Calculated properties

## MoCo2B4 [Immm]
r2SCAN results
electron phonon coupling lambda: 0.18
three lowest branches share of lambda: 27 %
superconducting temperature: 0.00 K
superconducting temperature anisotropic: 0.00 K
Sommerfeld coefficient with phonon enhancement: 4.9 mJ/(K² mol of formula units)
states of both spins at Fermi level: 0.25 per eV per atom

## Cu2ZrIn [No. 225]
r2SCAN results
electron phonon coupling lambda: 0.32
three lowest branches share of lambda: 50 %
superconducting temperature: 0.00 K
superconducting temperature anisotropic: 0.00 K
Sommerfeld coefficient with phonon enhancement: 4.0 mJ/(K² mol of formula units)
states of both spins at Fermi level: 0.32 per eV per atom

## D024 TiNi3
r2SCAN results
electron phonon coupling lambda: 0.08
three lowest branches share of lambda: 9 %
superconducting temperature: 0.00 K
superconducting temperature anisotropic: 0.00 K
Sommerfeld coefficient with phonon enhancement: 1.8 mJ/(K² mol of formula units)
states of both spins at Fermi level: 0.18 per eV per atom

## TmAgSn [No. 186]
r2SCAN results
electron phonon coupling lambda: 0.09
three lowest branches share of lambda: 25 %
superconducting temperature without 4f moments: 0.00 K
superconducting temperature anisotropic without 4f moments: 0.00 K
Sommerfeld coefficient with phonon enhancement: 0.93 mJ/(K² mol of formula units)
states of both spins at Fermi level: 0.12 per eV per atom